Computed values

amorphous InGaZnO4 of low density (4.75 g/cm³), O atom (bonded to 2 In and 1 Ga; 3.79 Å from the defect) at an O vacancy holding two H (charge +2; as one H on metal and a hydroxyl; the missing O was bonded to 1 In and 3 Zn; nearest metals Zn at 1.9 Å, In at 1.9 Å, Zn at 2.0 Å, Zn at 3.1 Å and Zn at 3.2 Å) by LAK on r2SCAN geometries (remark: such values missed their lab check; a learned potential made the glass) => oxygen-17 quadrupolar coupling C_Q 5.36 MHz